Sb substituting for Mn in Sc2MnSe4 in I41/amd (1 in 4) was studied in r²SCAN (remark: doubtful: the moment doesn't fit the electron count, so bands are partly filled on this k-mesh), where its total spin moment per cell equals 15.13 μ_B and its maximum local spin moment equals 4.404 μ_B.
Within GGA-PBE, GdPd₂P₂ in I4/mmm is found to have a maximum local spin moment of 6.898 μ_B.
NaHS(010) in P2₁/m (9.0 Å thick) was studied in r²SCAN, where its calculated Eg^dir equals 3.884 eV.
Within LDA, Mn₃Sn(0001) in P6₃/mmc (8.5 Å thick) (remark: doubtful: it includes the strain energy of another functional's geometry) is found to have a surface energy per unit area of 2.0 J/m^2.
ordered Mg₀.₅Zn₀.₅Rh₂O₄ in F4̄3m was studied in LAK, where its calculated maximum gap around the Fermi energy equals 1.604 eV and its calculated energy gap between occupied and unoccupied states equals 1.604 eV.
Within GGA-PBEsol, NaCl-type AgCl(110) (9.6 Å thick) is found to have a surface energy per unit area of 0.4 J/m^2.
Within LAK, C substituting for H in fluorite-type NbH2 in Fm-3m (1 in 16) is found to have a N(E) within ~0.4 eV of EF of 0.401 states/eV per atom.
Within optB88-vdW, a P substitutional on O in rock-salt MgO (site fraction 1/16) (remark: doubtful: it includes the strain energy of another functional's geometry) is found to have a substitution energy E_sub of 9.9 eV.